Calculated properties

| crystal | symmetry | functional | lowest optical phonon frequency at Γ (imaginary shown as negative) [cm⁻¹] |
|---|---|---|---|
| strontium bismuth sulfide (SrBi2S6) | P-31m, trigonal | GGA-PBEsol | -25.75 |
| CaMnCr4Se8 | F-43m | r2SCAN meta-GGA | 81.92 |